First-principles data

[DFT-r2SCAN] Li4CuH3 (R-3m): width of the clear window above the lowest plasmon = 0.00 eV, width of the hyperbolic range of photon energy = 1.15 eV, chroma C* = 32, lightness L* = 64, redness a* = 15, yellowness b* = 28